Computed values

[r²SCAN] Ta3Ge2Si4 [C2], Ge_Ta^{×} (10-fold site), vs. pure elements, 27 atoms/cell (remark: doubtful: it includes the strain energy of another functional's geometry): ΔE_f = 4.58 eV
[PBE+D3(BJ)] BiSb3SeTe5 [Cm], two-dimensional crystal, 1L: formation energy from the elements = -0.08 eV/atom
[GGA-PBEsol] Li2PdGa [F-43m], (110) face, thickness t = 12.8 Å: surface energy γ = 1.06 J/m^2
[GGA-PBE] Mg2GeSiO6 [R3], V_Mg^{×} (site 1 of 2), 40-atom simulation cell: average outward breathing displacement of the defect's nearest neighbours = 0.090 Å, maximum atomic displacement in the host lattice = 0.174 Å